First-principles data

Ti$_{2}$Pr$_{2}$O$_{5}$S$_{2}$ (space group No. 139) | r²SCAN | pressure dependence ∂ν$_{i}$/∂P of the highest-frequency vibration 7.8 cm-1/GPa | mode Grüneisen parameter γ(ω$_{max}$) 1.14 | lowest Grüneisen parameter among modes from 50 cm-1 upward -0.18 | bulk modulus (K) 130 GPa
Zr$_{2}$FeS$_{4}$ (space group No. 8) | r²SCAN (remark: without LO-TO splitting) | ω$_{max}$(Γ) 391 cm-1
CuTa2F12 (space group P-1) | r2SCAN+rVV10 | ΔH$_{f}$ -3.18 eV/atom
TaAlCaO$_{5}$ (space group No. 15), positive charge carriers (holes) | r2SCAN with spin–orbit coupling | Seebeck coefficient S at room temperature and doping concentration 1e+18 cm⁻³ 690 μV K⁻¹ | Seebeck coefficient S at room temperature and doping concentration 1e+19 cm⁻³ 492 μV K⁻¹ | Seebeck coefficient S at room temperature and doping concentration 1e+20 cm⁻³ 297 μV K⁻¹ | Seebeck coefficient S at room temperature and doping concentration 1e+21 cm⁻³ 123 μV K⁻¹
BaLiAs (space group No. 187), temperature: 300 K | r2SCAN+rVV10 | phonon thermal conductivity along the a axis 3.8 W m-1 K-1 | lattice contribution to the b-axis thermal conductivity 3.8 W m-1 K-1 | κ$_{L}$ along c 4.3 W m-1 K-1
Ta$_{2}$Ca$_{3}$O$_{8}$ (space group No. 15), positive charge carriers (holes) | r2SCAN with spin–orbit coupling | Seebeck coefficient S at room temperature and doping concentration 1e+18 cm⁻³ 732 μV K⁻¹ | Seebeck coefficient S at room temperature and doping concentration 1e+19 cm⁻³ 534 μV K⁻¹ | Seebeck coefficient S at room temperature and doping concentration 1e+20 cm⁻³ 335 μV K⁻¹ | Seebeck coefficient S at room temperature and doping concentration 1e+21 cm⁻³ 130 μV K⁻¹
Cs2K2TeO5 (space group P42/mnm) | r²SCAN | rms vibrational amplitude of oxygen in the c direction at 298 K 0.106 Å | u$_{rms}$ of O perpendicular to c at 298 K 0.138 Å
ordered Hg$_{0.5}$Zn$_{0.5}$Se (space group No. 8) | r2SCAN+rVV10 | specific heat c$_{v}$ at 298 K 0.226 J/g·K
AlAgSeS (space group No. 9) | r²SCAN (remark: signs depend on the cell's orientation) | purely electronic Pockels coefficient r51 0.86 pm/V | purely electronic Pockels coefficient r42 -0.82 pm/V | purely electronic Pockels coefficient r13 0.80 pm/V | purely electronic Pockels coefficient r23 -0.77 pm/V | purely electronic Pockels coefficient r53 0.38 pm/V | purely electronic Pockels coefficient r31 0.39 pm/V
AlBaBO$_{4}$ (space group No. 8) | r²SCAN (remark: signs depend on the cell's orientation) | nonlinear optical coefficient d$_{11}$ -3.27 pm/V | nonlinear optical coefficient d$_{33}$ -3.00 pm/V | nonlinear optical coefficient d$_{32}$ 1.89 pm/V | nonlinear optical coefficient d$_{12}$ 1.73 pm/V | nonlinear optical coefficient d$_{13}$ 1.18 pm/V | nonlinear optical coefficient d$_{31}$ 1.11 pm/V
Sn$_{2}$Al$_{2}$Sr$_{2}$Ba (space group No. 71) | PBEsol with spin–orbit coupling | energy below which phonons contribute half of the electrical resistivity at 77 K 12 meV
V$_{2}$HfBaO$_{8}$ (space group No. 164) | r²SCAN (remark: has imaginary modes) | maximum imaginary frequency in the phonon spectrum (given as negative) -39 cm-1 | max. phonon frequency 1015 cm-1